Computed values

Formula; Symmetry; System; experiment; Theory; Result
CdAlAsSe; R3m, no. 160; -3% equibiaxial strain in (0001), other strain components zero; -; B3PW91; calculated smallest direct gap 2.440 eV
Mg2Zn3S2Se3; R3m, no. 160; -; -; DFT-HSE06; calculated smallest direct gap 2.796 eV
cesium lead bromide; I4/mcm, no. 140; -; -; GLLB-SC; calculated smallest direct gap 3.295 eV
GaAl2P3; C2221, no. 20; -; -; PBEsol+D3(BJ); calculated smallest direct gap 1.416 eV
AgCNS; Pnnm; -; -; M06-SX; calculated smallest direct gap 3.638 eV
Be2ZnSSe2; Cmc21, no. 36; -; -; GW (G0W0@r2SCAN); calculated smallest direct gap 4.822 eV
Cs2SrOsO6; Fm-3m, no. 225; -; -; LDA (VWN); calculated smallest direct gap 1.171 eV
CuAu-ordered GaAlAs2; -; -2.25% equibiaxial strain in (100), other strain components zero; -; DFT-HSE06; calculated smallest direct gap 1.877 eV
Sr2YAlAg2Se6; Cm, no. 8; -; -; HISS+SOC; calculated smallest direct gap 1.800 eV
SnSi7; Cm, no. 8; (001) in-plane biaxial strain of -0.8%; -; DFT-HSE06; "calculated smallest direct gap 1.069 eV; energy relative to the unstrained cell 1.600 meV/atom; mean in-plane stress, positive in tension -1.492 GPa"
BeCdSn2P4; I-4, no. 82; -; -; DFT-PBEsol; calculated smallest direct gap 0.802 eV
CaBiO2I; I4mm, no. 107; -; -; DFT-HSE06; calculated smallest direct gap 3.146 eV
CdSiN2; I-42d; -; -; DFT-HSE06; calculated smallest direct gap 3.619 eV
CaCu2SiSe4; I-42m; -; -; HSEsol; "calculated smallest direct gap 2.493 eV; hole mass (harmonic mean over directions) 0.625 m_e; shear modulus (Hill average) 13.29 GPa; Young's modulus (Hill average) 36.88 GPa; elastic constant C11 93.53 GPa; elastic constant C12 63.59 GPa"
CaHN; I4mm, no. 107; -; -; DD-RSH-CAM; calculated smallest direct gap 4.332 eV
I8BrCl3; P1, no. 1; -; -; DD-r2SCANH; calculated smallest direct gap 2.691 eV
wurtzite InN; P63mc; -; band gap 0.69 eV (wurtzite, 0 K); PBE0; calculated smallest direct gap 1.266 eV
BaZnOTe; P63mc, no. 186; -; -; DFT-HSE06; calculated smallest direct gap 2.977 eV
CsIn4I5; I4/m; -; -; DFT (LDA); calculated smallest direct gap 1.835 eV
Au2MgSiSe2Te2; C2; -; -; DFT-PBEsol; calculated smallest direct gap 1.624 eV
LiIBr2; P63/mmc, no. 194; under uniaxial strain of +1% in the [1-100] direction; -; revPBE0; calculated smallest direct gap 2.557 eV
SrYCuSe3; Cmcm, no. 63; lattice fixed to that of BaYCuSe3; -; Hartree-Fock+SOC; calculated smallest direct gap 8.092 eV
zinc telluride; P42/mnm, no. 136; -; ZnTe (F-43m): band gap 2.2 eV (approximate); HISS+SOC; calculated smallest direct gap 2.384 eV
Mg3Pb3Se5Te; P3m1, no. 156; -; -; LAK; calculated smallest direct gap 1.508 eV
BaCa3O4; Cmmm, no. 65; -; -; DFT-HSE06; calculated smallest direct gap 4.362 eV
CuAgHgSiSeTe3; P1; on the lattice of NaAgHgSiSeTe3; -; DFT-HSE06; calculated smallest direct gap 0.886 eV
Y2AlInCl8; P-1, no. 2; -; -; r2SCAN+rVV10; calculated smallest direct gap 2.555 eV
Mg2CdO3; P-3m1, no. 164; -; -; revM11; calculated smallest direct gap 9.673 eV
InAl3AsSb3; R3m, no. 160; -; -; CAM-B3LYP+SOC; calculated smallest direct gap 3.487 eV
cubic BaZrO3; Pm-3m; +2% uniaxial strain along [001]; unstrained BaZrO3 (cubic perovskite, Pm-3m): smallest direct gap 5.3 eV (Gamma-Gamma); TASK; calculated smallest direct gap 4.569 eV
Ag2ZnSiTe4; I-4; -; -; DFT-HSE06; "calculated smallest direct gap 1.556 eV; hole mass (harmonic mean over directions) 0.271 m_e"
Hf2CN4; P-3m1, no. 164; -; -; SCAN; calculated smallest direct gap 2.984 eV